DFT results

At the PBEsol level, the Cl_S defect (next to 4 Y) in CuY2KS4 [Cmcm] (1 of 16 replaced) shows an energy of substitution of 0.32 eV.
At the PET-OMat-S (machine-learned potential) level, a (11-20)-oriented surface of trigonal BaSi2 (4.0 Å thick layer) shows a surface energy γ of 0.56 J m⁻².
According to LDA, a two-dimensional structure of Hf3Se2S3Te (remark: doubtful) has an electron affinity of 5.18 eV.
At the r2SCAN level, a (11-20)-oriented surface of AlSc3N4 [R-3m] (4.6 Å thick layer) shows an ionization potential of 3.47 eV.
At the PBE level, a sheet of HfVS4 [P2/m] (1 layer) shows an average DOS within approximately ±0.2 eV of the Fermi level of 0.466 states/eV per atom, an electron spin polarization in an energy window around E_F of 92.45 % and a maximum local spin moment of 1.152 μB.
At the revPBE+D3(BJ) level, the (001) surface of CaBi2 [Cmcm] (4.5 Å film) shows a surface energy γ of 0.84 J m⁻².
At the rev-vdW-DF2 level, the C_N defect (site 5 of 6) in AlBN2 [Cm] (1 of 18 replaced) shows a maximum local spin moment of 0.321 μB.
At the SCAN level, a neutral Si vacancy (next to 1 Ge and 3 Sn) in Si2GeSn [P3m1] (36-atom cell, from the pure elements) (remark: doubtful: it includes the strain energy of another functional's geometry) shows a formation enthalpy of 1.10 eV.
According to GFN1-xTB (tight binding), Sn2Si3Ge5 [C2] has a bulk modulus B of 74 GPa.
According to PBEsol, wurtzite MgO [P63mc] has a unit cell dimension a of 3.301 Å and a unit cell dimension c of 5.014 Å.
According to HSE06@PBE, a (110)-oriented surface of rutile-type SiO2 (6.0 Å thick layer) has an ionization potential of 9.51 eV. In the lab, SiO2 (amorphous) shows an ionisation energy of 9.4 eV.
At the PBEsol level, Al substituting for Si (site 1 of 2) in La2Pt3AuSi4 [C2] (1 in 12) shows an average DOS within approximately ±0.4 eV of the Fermi level of 0.403 states/eV per atom.
According to PBEsol, Al2GaBNP3 [Amm2] has a unit cell dimension a of 3.475 Å, a cell parameter along the b axis of 7.093 Å and a unit cell dimension c of 10.08 Å.
At the LDA level, a sheet of AlCl3 [C2/m] (1 layer) shows an electron affinity of 2.69 eV.
According to PET-MAD-S 1.6 (machine-learned potential), a neutral Se vacancy in TiSe [P63/mmc] (36-atom cell, Ti-rich) has a formation enthalpy of 1.51 eV.
According to MACE-MPA-0 (machine-learned potential), CoMnSb4 [P2/m] (remark: without LO-TO splitting) has a highest Γ-point phonon frequency of 249 1/cm.
At the WC level, the neutral v_Mg defect in Cd2MgPAs [P3m1] (30-site supercell) shows a cell spin magnetic moment of 0.008 μB and a maximum local spin moment of 0.001 μB.
According to MS2, the neutral N_i defect in antifluorite Be2B (48-site supercell) has an average DOS within approximately ±0.4 eV of the Fermi level of 0.218 states/eV per atom.
According to PET-OMAD-S (machine-learned potential), a (110)-oriented surface of ZrTi2CN2 [I4/mmm] (4.4 Å thick layer) has a surface energy γ of 1.40 J m⁻².
At the revPBE level, the Ir_Ru defect in NiRuSi4 [P4/mmm] (1 of 4 replaced) (remark: doubtful: it includes the strain energy of another functional's geometry) shows an energy of substitution of -0.64 eV.
At the r2SCAN+rVV10 level, a two-dimensional structure of YCBr [C2/m] (2 monolayers) shows a workfunction of 4.55 eV.
At the optB88-vdW level, SnGeSb4Te8 [R-3m] shows a ΔH_f of -0.15 eV per atom.
According to PBE, CrAgS2 [R3m] has a computed E_gap of 0.70 eV.
According to LDA, a sheet of La2GeBr2 [R-3m] (2 layers) has a computed E_gap of 0.38 eV.
At the PET-OMat-S (machine-learned potential) level, RuCoNi2Si8 [R-3m] shows a mean atomic volume of 13.6 Å³/atom.
At the GLLB-SC level, MgZn2Se3 [P3m1] shows a computed lowest direct band-gap energy E_dir of 2.724 eV.
According to r2SCAN+D3(BJ), the Sn_Zr defect in ZrCl3 [P6_3/mcm] (1 of 6 replaced) (remark: doubtful: the average over energy may be far from the value at the Fermi level itself, and can even change the other way) has an average DOS within approximately ±0.4 eV of the Fermi level of 0.052 states/eV per atom.
According to r2SCAN, a (110)-oriented surface of GaP (11.5 Å thick layer) has a computed E_gap of 1.37 eV. Experimentally, bulk GaP (cubic, F-43m) has a band gap of 2.26 eV (300 K).
At the PBEsol level, the W_Mo defect (site 2 of 2) in δ3-MoN (1 of 16 replaced) shows an energy of substitution of 0.37 eV.
At the PBE level, the (100) surface of Ti4NbN5 [I4/m] (6.8 Å film) shows an average DOS within approximately ±0.2 eV of the Fermi level of 0.500 states/eV per atom.
According to PBE, Be substituting for Ga (site 2 of 3) in InGa3As4 [R3m] (1 in 12) has a unit cell dimension a of 4.104 Å, a unit cell dimension c of 40.58 Å, a mean dopant-site bond length (CN = 4) of 2.335 Å and a volume change per atom of -2.217 %.
According to r2SCAN, a neutral Cu vacancy in Cu2O [Pn-3m] (24-atom cell, O-rich) (remark: doubtful: it includes the strain energy of another functional's geometry) has a formation enthalpy of 0.11 eV.